DFT results

DFT (PBEsol) predicts that WCo2Ni2Si7 in R3m has a lattice constant a of 3.774 Å and a lattice constant c of 38.25 Å.
DFT (PBE) gives Cl substituting for O (next to 2 Hf and 1 Sn) in HfSnO4 in Cmmm (1 in 16) a lattice constant a of 7.162 Å, a lattice constant b of 6.871 Å, a lattice constant c of 3.290 Å, a mean distance from the doped site to its 3 nearest neighbours of 2.529 Å and a change in volume per atom of 6.364 %.